Computed values

Within r²SCAN on r²SCAN+rVV10 geometries, a surface Hf atom (bonded to 5 O, and to O of the adsorbate; 1.9 Å below the adsorbate-free surface's top heavy atom) beside reacted EtOH (split into C2H5O (on Hf) and H (on O)) on bare amorphous HfO2 (coverage 0.84 per nm²) (remark: one small patch, and a learned potential made the glass; other products may be lower) is found to have a Bader atomic charge q(Hf) in the electronic ground state of 2.60 e and a Bader charge on core-ionised Hf, counting the hole's positive charge of 2.74 e.
The Hf-Mg pair (HfZr–MgZr) in monoclinic zirconium oxide in P21/c, monoclinic (charge 0, atom: Hf with 7 O at 2.05 to 2.26 Å, part of the defect) was studied in r²SCAN, where its ground-state q_Bader(Hf) equals 2.65 e.